According to rVV10, an isolated sheet of trigonal Sn<sub>2</sub>PtSe<sub>6</sub> [P-31m, #162] (1 layer) has an E<sub>f</sub> of -0.24 eV/atom.